Relaxed structures from a DFT study of these cases:
- a Ga dangling bond (backed by three N) with added H near the interface of Si3N4 on the polar faces of GaN
- a Ga dangling bond (backed by three N) near the interface of Si3N4 on the polar faces of GaN

They can include metastable forms and reference structures, such as a clean host or a free molecule. Learned potentials proposed many of the starting structures, and made any amorphous part.

A periodic cell (Ga75H21N146Si50, charge -1, net moment 1 μB), relaxed in r2SCAN:
292
Lattice="11.4786 0 0 -0.4415 11.4701 0 -0.2932 -0.2245 23.9293" pbc="T T T"
H 7.256 10.316 0.029
N 10.15 1.254 0.48
N 0.029 6.641 0.542
N 9.174 4.429 0.686
N 6.992 1.978 0.811
N 3.841 2.726 0.839
N 0.759 3.579 0.847
N 6.122 4.989 0.753
N 2.165 8.868 0.833
N 10.535 9.651 0.788
N 4.3 11.105 0.784
N 1.683 0.445 0.86
N 3.055 5.785 0.874
N 8.299 7.37 0.922
N 5.263 8.09 0.897
N 7.417 10.416 1.02
Ga 8.736 2.518 1.259
Ga 10.132 7.85 1.339
Ga 9.229 10.986 1.328
Ga 6.526 0.283 1.45
Ga 0.401 1.694 1.369
Ga 5.689 3.183 1.408
Ga 10.944 4.889 1.416
Ga 4.752 6.271 1.409
Ga 1.778 7.039 1.359
Ga 0.838 10.192 1.389
Ga 3.374 0.913 1.454
Ga 2.58 4.092 1.464
Ga 7.836 5.576 1.454
Ga 3.915 9.351 1.491
Ga 6.998 8.627 1.56
N 0.357 1.745 3.349
N 8.797 2.509 3.279
N 10.965 4.837 3.342
N 10.105 7.853 3.309
N 9.222 10.942 3.31
N 6.536 0.2 3.409
N 3.477 0.95 3.409
N 5.657 3.264 3.374
N 2.573 4.004 3.411
N 7.872 5.555 3.379
N 4.818 6.32 3.384
N 1.693 7.094 3.35
N 3.911 9.367 3.414
N 0.815 10.125 3.368
N 7.004 8.618 3.467
Ga 1.685 0.452 3.991
Ga 10.093 1.241 4.001
Ga 7.016 2 3.968
Ga 3.905 2.735 4.03
Ga 0.804 3.514 4.001
Ga 9.208 4.271 3.984
Ga 6.103 5.033 4.024
Ga 3.026 5.811 3.978
Ga -0.052 6.608 4.013
Ga 8.353 7.338 4.018
Ga 2.123 8.863 4.024
Ga 10.531 9.649 3.983
Ga 7.46 10.431 4.017
Ga 5.232 8.085 4.06
Ga 4.347 11.159 4.061
N 7.017 1.981 5.945
N 9.213 4.265 5.936
N 3.029 5.802 5.945
N 10.53 9.645 5.947
N 1.694 0.449 5.966
N 10.1 1.219 5.965
N 3.911 2.734 5.981
N 0.814 3.506 5.958
N 6.118 5.026 5.968
N -0.063 6.583 5.959
N 8.348 7.338 5.962
N 5.234 8.089 5.996
N 2.135 8.868 5.975
N 7.465 10.41 5.972
N 4.35 11.152 6.006
Ga 6.567 0.201 6.612
Ga 3.452 0.957 6.629
Ga 0.386 1.722 6.632
Ga 8.775 2.482 6.609
Ga 5.681 3.236 6.604
Ga 2.587 4.018 6.594
Ga 10.977 4.789 6.58
Ga 7.888 5.546 6.572
Ga 4.789 6.293 6.607
Ga 1.716 7.076 6.598
Ga 10.107 7.874 6.611
Ga 7.011 8.619 6.587
Ga 3.901 9.362 6.618
Ga 0.813 10.141 6.63
Ga 9.226 10.913 6.635
N 2.596 4.004 8.546
N 10.983 4.789 8.52
N 7.885 5.549 8.508
N 1.724 7.064 8.541
N 7.008 8.615 8.53
N 6.56 0.176 8.572
N 3.456 0.948 8.585
N 0.409 1.712 8.603
N 8.783 2.472 8.569
N 5.678 3.219 8.557
N 4.797 6.273 8.555
N 10.113 7.894 8.56
N 3.901 9.338 8.555
N 0.824 10.125 8.599
N 9.234 10.913 8.6
Ga 9.212 4.287 9.142
Ga -0.052 6.584 9.146
Ga 8.341 7.336 9.137
Ga 7.008 1.96 9.207
Ga 3.904 2.732 9.226
Ga 0.835 3.522 9.202
Ga 6.137 5.001 9.172
Ga 3.023 5.776 9.211
Ga 5.244 8.067 9.153
Ga 2.143 8.835 9.231
Ga 7.464 10.384 9.208
Ga 4.329 11.121 9.186
Ga 1.719 0.415 9.297
Ga 10.129 1.222 9.267
Ga 10.553 9.665 9.31
N 8.35 7.347 11.049
N 0.824 3.578 11.143
N 9.202 4.319 11.063
N 6.153 4.961 11.122
N -0.059 6.614 11.066
N 5.257 8.019 11.087
N 4.292 11.06 11.118
N 10.169 1.249 11.239
N 7.013 1.93 11.17
N 3.903 2.726 11.187
N 3.021 5.752 11.16
N 2.161 8.78 11.18
N 7.466 10.373 11.168
N 1.751 0.351 11.275
N 10.558 9.713 11.335
Ga 6.499 0.116 11.721
Ga 8.801 2.54 11.73
Ga 10.958 4.849 11.663
Ga 7.883 5.594 11.746
Ga 4.806 6.22 11.716
Ga 10.096 7.871 11.746
Ga 7.011 8.565 11.721
Ga 5.684 3.193 11.794
Ga 1.685 7.001 11.816
Ga 3.939 9.248 11.77
Ga 3.509 0.931 11.877
Ga 0.525 1.762 11.923
Ga 2.576 3.99 11.926
Ga 9.155 10.993 11.941
Ga 0.934 10.035 12.028
H 1.55 2.21 13.1
N 6.102 -0.11 13.533
H 3.974 1.127 13.461
N 8.87 2.92 13.572
N 10.822 5.081 13.629
N 4.974 6.056 13.62
N 10.02 7.728 13.632
N 6.979 8.213 13.598
H 11.225 1.12 13.672
N 8.097 5.731 13.66
N 1.435 6.989 13.743
N 4.051 8.62 13.752
N 8.999 -0.069 13.944
N 5.563 3.118 13.865
N 2.91 4.218 13.856
N 1.516 9.658 13.932
H -0.031 4.357 14.008
H 6.536 3.356 14.098
Si 9.144 4.51 14.133
H 4.242 9.554 14.148
Si 8.412 7.377 14.173
Si 5.488 7.566 14.216
Si -0.2 6.745 14.284
Si 4.557 4.601 14.397
Si 5.544 1.24 14.519
Si 2.368 8.248 14.483
H 9.331 10.981 14.534
Si 6.947 11.122 14.624
Si 8.773 1.682 14.746
N 1.845 0.74 15.087
Si 0.123 1.248 15.146
Si 0.969 10.577 15.213
N 7.186 1.324 15.254
N 0.523 3.042 15.307
Si 2.06 3.767 15.33
N 10.789 10.925 15.569
N 9.206 4.301 15.8
N 4.669 0.417 15.902
N 10.022 1.746 15.898
N 3.375 2.729 15.855
N 5.669 7.625 15.926
N 8.475 7.872 15.854
N 6.574 10.138 15.939
N -0.39 6.771 16.015
N 4.705 4.826 16.106
Si 3.047 1.112 16.222
N 2.757 8.036 16.181
Si 10.555 3.326 16.263
H 9.112 5.129 16.376
N 1.888 5.183 16.379
Si 7.03 8.563 16.456
Si 9.851 7.681 16.89
Si 4.334 7.923 16.913
N 1.31 10.167 16.868
Si 5.272 10.842 16.927
H 6.392 2.025 17.04
Si 4.54 3.344 17.003
Si 3.392 5.374 17.185
Si 0.444 5.708 17.163
Si -0.383 10.553 17.25
N 4.223 9.566 17.529
Si 2.461 9.222 17.591
N 5.68 2.335 17.709
N 11.026 4.187 17.655
N 2.466 1.363 17.832
H 6.822 6.069 17.837
N 10.345 9.092 17.81
H 1.62 0.807 18.116
N 9.414 6.505 18.071
N 4.013 6.676 18.09
N 6.835 0.103 18.18
N 3.463 3.986 18.187
N 7.076 8.759 18.164
N 0.041 0.252 18.424
N 0.605 6.75 18.566
Si 7.954 6.03 18.778
Si 2.624 2.688 18.899
Si 7.368 10.355 18.897
H 8.656 2.15 18.974
Si 10.051 3.882 19.095
Si 5.895 1.265 19.151
N 9.632 2.212 19.24
N 8.353 4.458 19.331
N 2.072 8.87 19.329
Si 10.571 6.545 19.365
Si 10.363 0.676 19.53
Si 10.187 9.389 19.557
N 8.936 10.679 19.557
Si 6.493 8.119 19.724
Si 4.254 6.272 19.811
Si 1.595 7.274 19.925
N 4.972 -0.076 19.963
N 1.294 3.017 19.987
N 3.827 2.276 20.052
N 5.414 4.904 20.149
N 10.926 5.008 20.087
N 7.512 6.873 20.25
N 6.402 2.488 20.35
N 2.553 5.858 20.267
N 9.908 7.843 20.251
N 4.881 7.908 20.264
N 6.613 9.746 20.328
Si 7.101 4.069 20.421
N 2.144 0.326 20.544
Si 1.12 4.655 20.613
Si 1.699 10.076 20.599
Si 4.883 3.361 20.722
N -0.018 9.842 20.728
Si 3.769 0.74 20.792
Si 4.776 9.731 20.812
Si 1.115 1.581 21.081
H -0.384 10.651 21.24
N 10.983 0.916 21.254
Si 8.727 7.429 21.433
N 0.696 7.362 21.547
H 0.181 8.254 21.506
N 3.138 9.871 21.688
Si 7.264 10.107 21.914
N 8.349 0.301 22.185
N 7.355 4.321 22.167
N 0.775 4.834 22.328
N 9.55 6.06 22.349
N 8.212 8.764 22.329
N 4.505 3.636 22.388
N 5.531 10.146 22.42
H 7.544 0.832 22.535
N 4.088 0.951 22.471
Si 9.796 1.273 22.54
N 10.112 3.057 22.546
N 1.678 2.309 22.555
H 5.467 6.124 22.557
Si -0.163 6.248 22.63
Si 8.964 4.427 22.828
Si 5.774 4.727 22.925
Si 3.424 2.41 23.043
Si 0.378 3.362 23.048
Si 4.051 10.832 22.954
H 1.929 8.648 23.739
H 10.17 9.415 23.694
H 7.955 7.305 23.839
H 5.012 7.927 23.806

A periodic cell (Ga75H21N146Si50, charge -2), relaxed in HSE06:
292
Lattice="11.4786 0 0 -0.4415 11.4701 0 -0.2932 -0.2245 23.9293" pbc="T T T"
H 7.257 10.321 0.026
N 10.152 1.254 0.482
N 0.026 6.64 0.534
N 9.176 4.429 0.681
N 6.125 4.991 0.746
N 6.996 1.978 0.83
N 3.842 2.726 0.834
N 0.761 3.578 0.841
N 2.166 8.87 0.835
N 10.535 9.652 0.792
N 4.305 11.1 0.778
N 1.684 0.445 0.881
N 3.055 5.787 0.892
N 8.302 7.374 0.919
N 5.265 8.091 0.899
N 7.418 10.416 1.017
Ga 8.74 2.519 1.258
Ga 10.133 7.85 1.338
Ga 9.229 10.987 1.328
Ga 6.528 0.28 1.449
Ga 3.381 0.913 1.447
Ga 0.402 1.697 1.368
Ga 5.69 3.187 1.402
Ga 10.947 4.891 1.405
Ga 7.838 5.578 1.445
Ga 4.756 6.27 1.406
Ga 1.774 7.04 1.355
Ga 0.838 10.191 1.395
Ga 2.58 4.089 1.459
Ga 3.917 9.351 1.49
Ga 7.001 8.629 1.559
N 0.357 1.748 3.348
N 8.8 2.512 3.278
N 10.967 4.84 3.334
N 1.693 7.097 3.347
N 10.106 7.855 3.308
N 9.223 10.944 3.31
N 6.539 0.2 3.409
N 3.482 0.951 3.404
N 5.659 3.268 3.369
N 2.574 4.004 3.406
N 7.875 5.558 3.372
N 4.822 6.323 3.381
N 3.913 9.368 3.413
N 0.816 10.125 3.371
N 7.007 8.62 3.466
Ga 1.688 0.456 3.986
Ga 10.094 1.244 4.001
Ga 7.017 2.002 3.963
Ga 3.907 2.737 4.025
Ga 0.804 3.517 3.997
Ga 9.21 4.275 3.98
Ga 6.106 5.035 4.022
Ga 3.028 5.813 3.97
Ga -0.051 6.61 4.01
Ga 8.354 7.339 4.018
Ga 2.125 8.864 4.024
Ga 10.531 9.651 3.985
Ga 7.462 10.433 4.02
Ga 5.234 8.087 4.06
Ga 4.35 11.161 4.06
N 7.019 1.984 5.939
N 9.213 4.27 5.93
N 3.031 5.807 5.935
N 10.53 9.648 5.945
N 1.697 0.452 5.96
N 10.1 1.222 5.963
N 3.915 2.736 5.972
N 0.815 3.511 5.951
N 6.121 5.03 5.963
N -0.062 6.588 5.954
N 8.349 7.341 5.96
N 5.237 8.093 5.993
N 2.138 8.871 5.971
N 7.467 10.413 5.972
N 4.354 11.155 6.002
Ga 6.57 0.205 6.614
Ga 3.455 0.961 6.626
Ga 0.388 1.727 6.629
Ga 8.776 2.487 6.608
Ga 5.683 3.239 6.602
Ga 2.592 4.023 6.587
Ga 10.978 4.794 6.577
Ga 7.889 5.549 6.574
Ga 4.791 6.296 6.606
Ga 1.719 7.079 6.597
Ga 10.108 7.877 6.613
Ga 7.013 8.623 6.592
Ga 3.903 9.366 6.62
Ga 0.815 10.145 6.628
Ga 9.227 10.916 6.639
N 5.681 3.223 8.549
N 2.603 4.012 8.529
N 10.983 4.797 8.51
N 7.887 5.554 8.506
N 4.801 6.279 8.548
N 1.725 7.069 8.534
N 7.01 8.622 8.532
N 6.563 0.182 8.57
N 3.462 0.952 8.574
N 0.411 1.719 8.592
N 8.784 2.478 8.564
N 10.114 7.899 8.559
N 3.903 9.342 8.553
N 0.823 10.126 8.59
N 9.235 10.917 8.601
Ga 9.216 4.291 9.145
Ga -0.05 6.589 9.148
Ga 8.342 7.341 9.142
Ga 7.008 1.966 9.21
Ga 3.904 2.738 9.227
Ga 0.843 3.534 9.192
Ga 6.138 5.004 9.176
Ga 3.025 5.781 9.213
Ga 5.246 8.07 9.159
Ga 2.144 8.839 9.233
Ga 7.464 10.391 9.22
Ga 4.331 11.125 9.192
Ga 1.724 0.418 9.288
Ga 10.132 1.228 9.266
Ga 10.555 9.671 9.317
N 0.836 3.597 11.113
N 9.207 4.322 11.062
N 6.155 4.96 11.119
N 3.024 5.767 11.148
N -0.059 6.621 11.063
N 8.35 7.351 11.05
N 5.261 8.023 11.087
N 4.298 11.061 11.117
N 1.752 0.355 11.244
N 10.167 1.255 11.232
N 7.014 1.939 11.166
N 3.9 2.733 11.174
N 2.162 8.788 11.177
N 7.464 10.382 11.179
N 10.557 9.719 11.337
Ga 6.494 0.13 11.735
Ga 8.802 2.545 11.736
Ga 10.97 4.85 11.661
Ga 7.884 5.595 11.749
Ga 4.805 6.22 11.726
Ga 7.011 8.567 11.729
Ga 5.673 3.193 11.803
Ga 1.687 7.007 11.822
Ga 10.098 7.874 11.753
Ga 3.939 9.251 11.772
Ga 3.5 0.938 11.877
Ga 0.528 1.779 11.885
Ga 2.576 4.007 11.951
Ga 0.94 10.051 12.031
Ga 9.157 11.005 11.952
H 1.411 2.186 13.122
H 3.889 1.108 13.45
N 6.098 -0.053 13.549
N 8.885 2.919 13.576
N 10.837 5.083 13.624
N 4.994 6.043 13.617
N 10.014 7.727 13.635
N 6.98 8.204 13.602
H 11.172 1.068 13.722
N 8.112 5.725 13.657
N 1.416 7.03 13.736
N 4.053 8.62 13.748
N 2.886 4.235 13.828
N 5.553 3.109 13.862
N 1.526 9.689 13.933
N 8.992 -0.055 13.959
H -0.015 4.364 14.013
H 6.514 3.369 14.106
Si 9.165 4.511 14.128
Si 8.411 7.367 14.175
Si 5.487 7.548 14.213
H 4.248 9.547 14.151
Si -0.198 6.75 14.282
Si 4.49 4.597 14.38
Si 2.36 8.266 14.477
Si 5.555 1.285 14.563
H 9.322 10.994 14.551
Si 6.939 11.152 14.64
Si 8.79 1.693 14.764
N 1.834 0.74 15.128
Si 0.119 1.241 15.157
Si 0.963 10.583 15.227
N 7.199 1.344 15.285
N 0.536 3.031 15.305
Si 2.1 3.735 15.28
N 10.78 10.909 15.587
N 3.42 2.702 15.844
N 9.232 4.302 15.791
N 4.678 0.413 15.916
N 10.026 1.747 15.928
N 5.668 7.626 15.924
N 8.472 7.863 15.857
N 6.574 10.142 15.939
N -0.393 6.764 16.014
N 4.678 4.825 16.099
Si 3.052 1.121 16.24
N 2.758 8.041 16.175
Si 10.579 3.325 16.255
H 9.138 5.124 16.371
N 1.881 5.157 16.374
Si 7.027 8.564 16.447
Si 9.851 7.672 16.89
Si 4.331 7.914 16.908
N 1.306 10.15 16.876
Si 5.268 10.836 16.929
H 6.377 2.017 17.049
Si 4.521 3.334 16.996
Si 3.377 5.358 17.175
Si 0.447 5.693 17.152
Si -0.381 10.539 17.257
N 4.224 9.555 17.533
Si 2.465 9.211 17.585
N 5.673 2.336 17.721
N 11.022 4.186 17.657
H 6.817 6.072 17.845
N 10.341 9.078 17.813
N 2.479 1.347 17.857
N 9.414 6.495 18.07
N 3.998 6.669 18.084
N 6.827 0.097 18.186
H 1.675 0.765 18.159
N 3.468 3.988 18.207
N 7.071 8.758 18.16
N 0.038 0.202 18.462
N 0.605 6.74 18.561
Si 7.956 6.027 18.779
H 8.7 2.137 18.874
Si 2.629 2.686 18.9
Si 7.361 10.349 18.896
Si 5.889 1.268 19.147
Si 10.055 3.88 19.093
N 9.638 2.207 19.251
N 8.353 4.454 19.332
N 2.072 8.863 19.33
Si 10.572 6.544 19.359
Si 10.359 0.664 19.539
Si 10.193 9.398 19.549
N 8.922 10.671 19.571
Si 6.488 8.111 19.714
Si 4.247 6.263 19.794
Si 1.592 7.266 19.914
N 4.975 -0.077 19.968
N 1.294 3.017 19.99
N 3.817 2.272 20.072
N 10.925 5.007 20.089
N 5.415 4.905 20.165
N 7.512 6.87 20.247
N 9.909 7.845 20.245
N 2.549 5.855 20.269
N 4.878 7.901 20.255
N 6.605 9.736 20.326
N 6.393 2.49 20.351
Si 7.097 4.067 20.416
N 2.143 0.317 20.555
Si 1.121 4.657 20.605
Si 1.699 10.068 20.596
Si 4.881 3.358 20.721
N -0.014 9.829 20.743
Si 3.768 0.732 20.796
Si 4.778 9.73 20.805
Si 1.117 1.581 21.073
H -0.373 10.647 21.242
N 10.984 0.914 21.262
Si 8.727 7.428 21.42
N 0.688 7.351 21.533
H 0.172 8.241 21.485
N 3.146 9.873 21.682
Si 7.27 10.097 21.903
N 8.357 0.288 22.197
N 7.358 4.316 22.164
N 0.773 4.83 22.325
N 9.546 6.056 22.345
N 8.208 8.753 22.328
N 4.508 3.631 22.391
N 5.537 10.141 22.415
H 7.548 0.821 22.527
N 4.087 0.945 22.476
Si 9.8 1.268 22.542
N 1.678 2.307 22.555
N 10.112 3.052 22.552
H 5.466 6.121 22.554
Si -0.169 6.24 22.612
Si 8.966 4.425 22.822
Si 5.776 4.723 22.912
Si 4.058 10.828 22.945
Si 3.424 2.407 23.035
Si 0.377 3.358 23.041
H 1.928 8.654 23.744
H 10.173 9.416 23.701
H 7.964 7.316 23.837
H 5.016 7.929 23.811

A periodic cell (Ga75H21N146Si50, charge -1, net moment 1 μB), relaxed in HSE06:
292
Lattice="11.4786 0 0 -0.4415 11.4701 0 -0.2932 -0.2245 23.9293" pbc="T T T"
H 7.261 10.318 0.027
N 10.153 1.254 0.486
N 0.028 6.641 0.535
N 9.177 4.43 0.682
N 6.128 4.99 0.749
N 6.998 1.978 0.828
N 3.847 2.726 0.838
N 0.762 3.578 0.846
N 2.168 8.869 0.836
N 10.538 9.652 0.793
N 4.308 11.099 0.779
N 1.686 0.445 0.879
N 3.057 5.786 0.89
N 8.304 7.373 0.921
N 5.268 8.089 0.9
N 7.421 10.415 1.018
Ga 8.741 2.52 1.263
Ga 10.135 7.851 1.341
Ga 9.231 10.985 1.332
Ga 0.405 1.696 1.372
Ga 5.694 3.186 1.407
Ga 10.948 4.89 1.409
Ga 7.84 5.578 1.448
Ga 4.757 6.27 1.409
Ga 1.777 7.039 1.357
Ga 0.84 10.191 1.395
Ga 6.532 0.28 1.452
Ga 3.383 0.912 1.451
Ga 2.584 4.089 1.463
Ga 3.919 9.349 1.492
Ga 7.002 8.627 1.561
N 0.359 1.747 3.35
N 8.802 2.512 3.28
N 10.968 4.839 3.337
N 1.694 7.094 3.348
N 10.108 7.853 3.31
N 9.224 10.943 3.312
N 6.541 0.199 3.41
N 3.484 0.95 3.406
N 5.661 3.266 3.372
N 2.576 4.003 3.409
N 7.877 5.557 3.375
N 4.824 6.321 3.383
N 3.915 9.367 3.413
N 0.818 10.124 3.371
N 7.009 8.619 3.467
Ga 1.689 0.454 3.984
Ga 10.095 1.243 4.001
Ga 7.019 2.001 3.964
Ga 3.909 2.736 4.025
Ga 0.806 3.516 3.997
Ga 9.212 4.274 3.982
Ga 6.108 5.034 4.022
Ga 3.03 5.811 3.971
Ga -0.049 6.608 4.01
Ga 8.356 7.338 4.017
Ga 2.127 8.862 4.021
Ga 10.533 9.65 3.983
Ga 7.463 10.431 4.018
Ga 5.236 8.086 4.058
Ga 4.352 11.159 4.058
N 7.021 1.983 5.941
N 9.216 4.268 5.934
N 3.033 5.804 5.938
N 10.531 9.646 5.945
N 1.698 0.451 5.96
N 10.101 1.221 5.964
N 3.916 2.736 5.974
N 0.816 3.51 5.953
N 6.123 5.027 5.965
N -0.06 6.585 5.956
N 8.35 7.339 5.961
N 5.239 8.091 5.993
N 2.14 8.867 5.97
N 7.468 10.411 5.972
N 4.355 11.152 6.001
Ga 6.571 0.203 6.608
Ga 3.458 0.959 6.618
Ga 0.389 1.726 6.623
Ga 8.776 2.485 6.605
Ga 5.684 3.237 6.599
Ga 2.592 4.021 6.585
Ga 10.98 4.791 6.578
Ga 7.891 5.547 6.571
Ga 4.792 6.294 6.602
Ga 1.72 7.076 6.592
Ga 10.109 7.874 6.608
Ga 7.015 8.62 6.586
Ga 3.905 9.363 6.613
Ga 0.817 10.141 6.618
Ga 9.227 10.914 6.633
N 2.603 4.008 8.533
N 10.986 4.792 8.517
N 7.889 5.551 8.507
N 4.802 6.276 8.548
N 1.726 7.065 8.533
N 7.011 8.619 8.53
N 3.905 9.339 8.55
N 6.563 0.18 8.568
N 3.464 0.95 8.57
N 0.41 1.718 8.593
N 8.784 2.477 8.566
N 5.682 3.221 8.55
N 10.115 7.894 8.556
N 0.824 10.122 8.584
N 9.233 10.916 8.601
Ga 9.216 4.29 9.141
Ga -0.048 6.586 9.143
Ga 8.343 7.339 9.135
Ga 5.248 8.067 9.149
Ga 7.008 1.963 9.205
Ga 3.905 2.735 9.218
Ga 0.845 3.529 9.192
Ga 6.139 5.002 9.17
Ga 3.028 5.779 9.204
Ga 2.147 8.835 9.218
Ga 7.46 10.388 9.208
Ga 4.332 11.123 9.179
Ga 1.725 0.414 9.264
Ga 10.13 1.228 9.254
Ga 10.554 9.665 9.297
N 8.352 7.352 11.047
N 0.84 3.585 11.129
N 9.208 4.321 11.064
N 6.156 4.958 11.118
N 3.025 5.766 11.146
N -0.057 6.616 11.063
N 5.262 8.021 11.083
N 4.296 11.058 11.111
N 1.753 0.351 11.226
N 10.167 1.256 11.232
N 7.013 1.935 11.167
N 3.899 2.728 11.173
N 2.163 8.785 11.17
N 7.456 10.381 11.174
N 10.555 9.716 11.327
Ga 6.487 0.13 11.73
Ga 8.796 2.547 11.731
Ga 10.969 4.848 11.659
Ga 7.884 5.597 11.743
Ga 4.808 6.22 11.716
Ga 10.099 7.87 11.744
Ga 7.011 8.565 11.722
Ga 5.673 3.192 11.792
Ga 1.688 7.004 11.813
Ga 3.942 9.246 11.758
Ga 3.502 0.931 11.852
Ga 0.531 1.769 11.852
Ga 2.584 4.013 11.94
Ga 9.15 11 11.911
Ga 0.935 10.048 11.985
H 1.394 2.095 13.145
N 6.062 -0.054 13.547
H 3.841 1.093 13.453
N 8.86 2.93 13.575
N 10.83 5.088 13.625
N 4.987 6.041 13.612
N 10.023 7.743 13.633
N 6.981 8.214 13.6
H 11.128 1.05 13.716
N 8.112 5.743 13.653
N 1.419 7.03 13.732
N 4.058 8.613 13.745
N 2.871 4.223 13.826
N 8.952 -0.041 13.949
N 5.528 3.103 13.857
N 1.542 9.683 13.921
H -0.021 4.373 14.011
H 6.489 3.357 14.107
Si 9.154 4.523 14.125
H 4.255 9.543 14.142
Si 8.417 7.382 14.17
Si 5.495 7.543 14.208
Si -0.197 6.754 14.278
Si 4.478 4.596 14.367
Si 2.382 8.247 14.47
H 9.257 10.989 14.514
Si 5.517 1.286 14.557
Si 6.902 11.153 14.636
Si 8.741 1.71 14.761
Si 0.049 1.297 15.126
N 1.798 0.735 15.169
Si 1.004 10.534 15.222
N 7.158 1.346 15.281
N 0.512 3.031 15.31
Si 2.086 3.737 15.281
N -0.616 10.986 15.637
N 3.392 2.671 15.837
N 9.213 4.319 15.791
N 4.655 0.39 15.93
N 9.985 1.762 15.918
N 5.681 7.615 15.921
N 8.487 7.888 15.852
N 6.564 10.141 15.936
N -0.388 6.774 16.012
N 4.653 4.808 16.087
N 2.765 8.04 16.175
Si 3.072 1.104 16.318
Si 10.546 3.34 16.266
H 9.121 5.145 16.366
N 1.87 5.152 16.37
Si 7.032 8.566 16.447
Si 9.862 7.683 16.89
Si 4.345 7.899 16.905
N 1.366 10.189 16.883
Si 5.274 10.824 16.945
H 6.366 2.013 17.044
Si 4.506 3.326 16.988
Si 3.366 5.355 17.174
Si 0.441 5.697 17.155
Si -0.319 10.562 17.321
N 4.241 9.536 17.542
Si 2.493 9.195 17.603
N 5.652 2.323 17.709
N 11.014 4.191 17.659
H 6.828 6.075 17.838
N 10.38 9.097 17.808
N 2.459 1.346 17.889
N 9.421 6.509 18.068
N 3.998 6.661 18.08
N 6.827 0.099 18.185
H 1.646 0.775 18.209
N 3.454 3.981 18.195
N 7.084 8.764 18.157
N 0.071 0.24 18.49
N 0.61 6.745 18.558
Si 7.962 6.033 18.777
Si 2.626 2.697 18.924
Si 7.367 10.356 18.896
Si 5.882 1.27 19.148
H 8.655 2.155 19.062
Si 10.055 3.883 19.1
N 9.647 2.211 19.251
N 8.359 4.461 19.333
N 2.074 8.863 19.33
Si 10.579 6.546 19.363
Si 10.367 0.674 19.562
Si 10.195 9.395 19.562
N 8.938 10.678 19.555
Si 6.495 8.117 19.714
Si 4.252 6.265 19.797
Si 1.595 7.264 19.92
N 4.973 -0.079 19.962
N 1.295 3.019 20.004
N 3.831 2.268 20.065
N 10.932 5.011 20.088
N 5.415 4.904 20.157
N 7.516 6.872 20.244
N 9.909 7.846 20.243
N 4.883 7.904 20.247
N 6.404 2.495 20.34
N 2.553 5.855 20.268
N 6.615 9.741 20.324
Si 7.098 4.081 20.418
N 2.147 0.32 20.564
Si 1.122 4.66 20.617
Si 1.706 10.07 20.605
Si 4.89 3.357 20.724
N -0.009 9.833 20.739
Si 3.773 0.731 20.802
Si 4.783 9.731 20.806
Si 1.121 1.58 21.092
H -0.369 10.646 21.247
N 10.989 0.908 21.278
Si 8.729 7.427 21.425
N 0.688 7.35 21.529
H 0.173 8.24 21.485
N 3.151 9.874 21.681
Si 7.272 10.1 21.908
N 8.36 0.292 22.192
N 7.359 4.321 22.163
N 0.775 4.833 22.33
N 9.549 6.058 22.343
N 8.213 8.757 22.323
N 4.514 3.63 22.389
N 5.54 10.143 22.411
H 7.551 0.825 22.521
N 4.096 0.947 22.477
Si 9.802 1.269 22.558
N 1.685 2.311 22.562
N 10.115 3.053 22.552
H 5.465 6.119 22.552
Si -0.168 6.242 22.621
Si 8.968 4.425 22.826
Si 5.779 4.723 22.92
Si 3.43 2.408 23.042
Si 0.379 3.36 23.049
Si 4.063 10.829 22.951
H 1.931 8.652 23.745
H 10.174 9.416 23.703
H 7.965 7.311 23.839
H 5.018 7.924 23.812
